{"compound": "ScHfN2", "space_group": "P4/mmm", "method": "phonons alone in PBEsol, at 300 K, with spin-orbit coupling", "phonon-limited resistivity at 300 K, with spin-orbit coupling [μΩ cm]": 9.20, "mean free path of electrons at 300 K, with spin-orbit coupling [nm]": 11.9}
{"compound": "PtTe", "space_group": "P6_3mc, No. 186", "method": "phonons alone in PBEsol, at 300 K, with spin-orbit coupling", "phonon-limited resistivity at 300 K, with spin-orbit coupling [μΩ cm]": 28.99, "mean free path of electrons at 300 K, with spin-orbit coupling [nm]": 5.5}